First-principles data

Compound  Space group  System  Functional  Remark  Result
rhombohedral MgO₆Zn₅  R3, #146  biaxially strained by -2% in the (0001) plane  vdW-DF-cx  -  effective mass of electrons 0.19 mₑ
rhombohedral Cd₂STe  R3m, #160  -  TPSS  -  mean atomic volume 30.9 Å3/atom
orthorhombic MgO₂Zn  Ima2, #46  [010] axis strained uniaxially by +1.5%  DFT (PBEsol)  -  hole effective mass mh* harmonically averaged over directions 0.775 mₑ; strain energy 0.874 meV atom⁻¹; uniaxial tensile stress (negative in compression) 1.643 GPa
monoclinic Mo₂Te₈TiW  Pm, #6  (010) in-plane biaxial strain of +4.5%, no out-of-plane cell relaxation  PBE+D3(BJ)  doubtful  strain energy 33.43 meV atom⁻¹